Formula & System & Method & Remark & Result \\
\hline
reaction Mo(CH2CHCH)Cp(CO)2* → MoCp(CO)2* + CH2CHCH* on Mo(110) & - & optB88-vdW//rev-vdW-DF2 & this method puts whole depositions too far uphill & reaction energy relative to isolated adsorbed species, without coadsorbate interactions -0.56 eV \\
reaction Ti(cyclo[CCHCHCHCH])(N(CH3)2)3* → Ti(N(CH3)2)3* + cyclo[CCHCHCHCH]* on Al-terminated Al3Ti(110) & - & RPBE//rev-vdW-DF2 & this method puts whole depositions too far uphill & reaction energy relative to isolated adsorbed species, without coadsorbate interactions -0.52 eV \\
Al(CH₃)₃* + RuOF₄* → Al(CH₃)₃F* + RuOF₃* on Ru(0001) & - & optB88-vdW//rev-vdW-DF2 & this method puts whole depositions too far uphill; a bond is so stretched that an adsorbate may be little more than its pieces; a pose with a barely broken bond is lower & reaction energy relative to isolated adsorbed species, without coadsorbate interactions -1.84 eV \\
the reaction Al(iPr-amd)(CH3)2* → Al(iPr-amd)(CH3)* + CH3* on Cu(111) & iPr-amd: N,N'-diisopropylacetamidinate & r2SCAN+rVV10//rev-vdW-DF2 & this method puts whole depositions too far uphill & reaction energy relative to isolated adsorbed species, without coadsorbate interactions -0.30 eV \\
(0001) face of 4H-SiC with a single hydrogen atom on every outermost silicon & reaction RuO4 → RuO3(H)* + O(H)* (in which its Ru-O bond parts, with what it took from the surface in brackets), 0.98 nm² cell & optB88-vdW//r2SCAN+rVV10 & not checked against measurements; a structure isn't fully relaxed; on the hexagonally stacked one of this polytype's two terraces & energy change of reaction from isolated reactants to adsorbed products -4.28 eV \\
dissociation of adsorbed CH₂CCHCH into adsorbed CH₂CCHC and H on Rh(111) & - & RPBE//rev-vdW-DF2 & not checked against measurements & reaction energy relative to isolated adsorbed species, without coadsorbate interactions 0.02 eV \\
the reaction CH2CO* + O* → CHCO* + OH* on W(110) & - & rev-vdW-DF2 & not checked against measurements & reaction energy relative to isolated adsorbed species, without coadsorbate interactions 0.57 eV \\
the reaction SiIN(C(CH3)(NCH3))(CH3)* → SiN(C(CH3)(NCH3))(CH3)* + I* on Si-terminated MnP-type RhSi(011) (axes b < a < c) & - & r2SCAN+rVV10//rev-vdW-DF2 & not checked against measurements & reaction energy relative to isolated adsorbed species, without coadsorbate interactions 0.02 eV \\